Crystal & Space group & Case & Functional & Remark & Result \\
\hline
bixbyite In2O3 & Ia-3 & N_{O}–Ga_{In} center & HSE & - & complex binding energy (positive = bound) for EF = Ev + Eg/2 0.99 eV; complex binding energy (positive = bound) for n-type limit, EF = Ec -0.02 eV; complex binding energy (positive = bound) for neutral pair from neutral constituents 0.11 eV \\
4H-SiC & P63mc & P on C's site next to a vacancy of Si & HSE & P_C–v_Si(0) can rearrange into a lower defect; P_C–v_Si can rearrange into a lower defect; v_Si can rearrange into a lower defect & complex binding energy (positive = bound) for P_{C}^+1 + V_{Si}^-1 → (P_{C}–V_{Si})^0 2.66 eV \\
monoclinic HfO2 & P21/c & In on Hf's site next to Y on Hf's site & HSE & - & complex binding energy (positive = bound) for EF = Ev + Eg/2 -0.16 eV; complex binding energy (positive = bound) for n-type limit, EF = Ec -0.16 eV \\
ordered Hf0.5Zr0.5O2 & Pc & Ga_{Hf}–Ga_{Hf} center, ordered alloy & r²SCAN & - & complex binding energy (positive = bound) for Ga_{Hf}^-1 + Ga_{Hf}^-1 → (Ga_{Hf}–Ga_{Hf})^-2 0.00 eV \\
α-quartz SiO2 & P3221 & Hf on Si's site next to interstitial Na & HSE & - & complex binding energy (positive = bound) for p-type limit, EF = Ev 0.21 eV; complex binding energy (positive = bound) for EF = Ev + Eg/2 0.21 eV; complex binding energy (positive = bound) for neutral pair from neutral constituents 0.77 eV \\
alpha-SnO & P4/nmm & Y_{Sn}–Na_{Sn} center & HSE & - & complex binding energy (positive = bound) for Na_{Sn}^-1 + Y_{Sn}^+1 → (Na_{Sn}–Y_{Sn})^0 0.23 eV \\
wurtzite ZnO & P63mc & Mg on Zn's site next to a vacancy of O & HSE & - & complex binding energy (positive = bound) for p-type limit, EF = Ev -0.20 eV; complex binding energy (positive = bound) for EF = Ev + Eg/2 -0.20 eV; complex binding energy (positive = bound) for n-type limit, EF = Ec -0.45 eV; complex binding energy (positive = bound) for neutral pair from neutral constituents -0.45 eV \\
α-Al2O3 & R-3c & Mg_{Al}–Cl_{O} center & r²SCAN & - & complex binding energy (positive = bound) for Cl_{O}^+1 + Mg_{Al}^-1 → (Cl_{O}–Mg_{Al})^0 0.78 eV \\
zircon-type HfSiO4 & - & Ti_{Hf}–B_{Si} center & HSE & - & complex binding energy (positive = bound) for EF = Ev + Eg/2 0.21 eV; complex binding energy (positive = bound) for n-type limit, EF = Ec -0.43 eV; complex binding energy (positive = bound) for neutral pair from neutral constituents 0.22 eV \\
alpha-quartz GeO2 & - & H_{i}–Si_{Ge} center & PBE0 & the host may rearrange around Si_Ge–H_i(-1); the host may rearrange around H_i(-1) & complex binding energy (positive = bound) for Si_{Ge}^0 + H_{i}^-1 → (Si_{Ge}–H_{i})^-1 0.00 eV \\
GaSb & - & Zn_{Ga}–Te_{Sb} center & HSE & - & complex binding energy (positive = bound) for p-type limit, EF = Ev 0.43 eV; complex binding energy (positive = bound) for EF = Ev + Eg/2 0.43 eV; complex binding energy (positive = bound) for n-type limit, EF = Ec 0.43 eV; complex binding energy (positive = bound) for neutral pair from neutral constituents 1.18 eV \\
monoclinic ZrO2 & - & Ga_{Zr}–Cl_{O} center & r²SCAN & - & complex binding energy (positive = bound) for Cl_{O}^+1 + Ga_{Zr}^-1 → (Cl_{O}–Ga_{Zr})^0 1.47 eV; complex binding energy (positive = bound) for Cl_{O}^-1 + Ga_{Zr}^-1 → (Cl_{O}–Ga_{Zr})^-2 1.33 eV \\